- PdIrSc2 (space group P4/mmm, tetragonal): rev-vdW-DF2 (remark: doubtful: differences from other cells or methods may come from unequal k-meshes, smearings or other settings; without LO-TO splitting) ω_max(Γ) 288 1/cm
- In3Se2S2 (space group C2/m, monoclinic): PET-OMat-S (machine-learned potential) (remark: without LO-TO splitting) ω_max(Γ) 212 1/cm
- ZnAu2Cu (space group P4/mmm, tetragonal): GGA-PBEsol (remark: without LO-TO splitting) ω_max(Γ) 185 1/cm
- MnCoSi4 (space group P4/mmm): r²SCAN (remark: without LO-TO splitting) ω_max(Γ) 525 1/cm
- Ac4N2S3 (space group C2/m, monoclinic): HSE (remark: without LO-TO splitting) ω_max(Γ) 541 1/cm
- Bi4MgO8 (space group P-1, triclinic), -1% biaxial strain in the (001) plane: r²SCAN (remark: without LO-TO splitting) ω_max(Γ) 563 1/cm
- Al6AgCuW4 (space group C2/m, monoclinic): HSE (remark: without LO-TO splitting) ω_max(Γ) 386 1/cm
- Ag2Zn (space group I4/mmm), +2.4% biaxial strain in the (100) plane, other dimensions held: optB88-vdW (remark: doubtful: the differences between the cells may be largely numerical noise or rounding; without LO-TO splitting) ω_max(Γ) 151 1/cm